First-principles data

According to DFT-r2SCAN, Ag1 Hf3 Rh4 (space group R-3m, No. 166) has an abs. cross section per particle volume (small sphere in water, 400–700 nm) of 13 μm²/μm³ and an abs. cross section per particle volume (small sphere in water, 700–1350 nm) of 6.8 μm²/μm³. According to DFT-r2SCAN, Co1 Pd3 Pt4 (space group I4/mmm, No. 139) has an abs. cross section per particle volume (small sphere in water, 400–700 nm) of 12 μm²/μm³ and an abs. cross section per particle volume (small sphere in water, 700–1350 nm) of 2.5 μm²/μm³.